Calculated properties

Calculations on tetragonal CsSrBi (100) (P4/nmm, #129) (11.4 Å thick film) with HSE06 yield an electron affinity χ of 2.08 eV. With HSE03, we obtain for the (100) facet of monoclinic cesium tetrafluoroantimonate (CsSbF₄) (C2, #5) (15.1 Å thick film) an electron affinity χ of 1.98 eV. With r2SCAN+D3(BJ), we obtain for the (100) surface of Ra2GeO4 (I4/mmm) (10.1 Å film) an electron affinity χ of 1.80 eV. Calculations on monoclinic CaTi₂WO₈ (100) (C2/m, #12) (7.0 Å thick film) with HSE06 yield an electron affinity χ of 3.95 eV. With r2SCAN, we obtain for rhombohedral Cd₂STe (112̄0) (R3m, #160) (4.4 Å thick film) an electron affinity χ of 3.45 eV. Calculations on the (010) surface of MgSiPAs (Cc) (12.4 Å film) with HSE06 yield an electron affinity χ of 4.09 eV. With r2SCAN, we obtain for Mg on the Sb site (5-fold site) in a sheet of InSb₂S₄F (1 out of 8) (remark: doubtful) an electron affinity χ of 5.79 eV. With rVV10, we obtain for a freestanding sheet of trigonal FePb₂C₆N₆ (P3̄, #147) (1-layer slab) an electron affinity χ of 1.32 eV. Calculations on tetragonal Sr₂ScO₃F (100) (P4/nmm, #129) (6.0 Å thick film) with PBEsol yield an electron affinity χ of 1.44 eV. Calculations on trigonal CdHgSSe (112̄0) (P3m1, #156) (8.5 Å thick film) with PBEsol yield an electron affinity χ of 4.51 eV. With r2SCAN, we obtain for a freestanding sheet of ZrTi₂Sn₂S₁₀ an electron affinity χ of 5.84 eV. With PBEsol+D3, we obtain for trigonal GaAl₃P₂As₂ (112̄0) (P3m1, #156) (9.8 Å thick film) an electron affinity χ of 3.97 eV. Calculations on orthorhombic Al₅AsSb₄ (100) (Imm2, #44) (6.4 Å thick film) with MS-PBEl yield an electron affinity χ of 4.85 eV. With HSE06@PBE, we obtain for the (112̄0) facet of trigonal lanthanum lutetium oxide (LaLuO₃) (P3m1, #156) (7.5 Å thick film) an electron affinity χ of 1.14 eV. Calculations on monoclinic ZnBi₂O₄ (010) (C2/m, #12) (3.4 Å thick film) with r2SCAN yield an electron affinity χ of 3.49 eV. Calculations on the (100) surface of Na3Tl2Br5 (C2/m) (12.6 Å film) with mBEEF yield an electron affinity χ of 2.84 eV.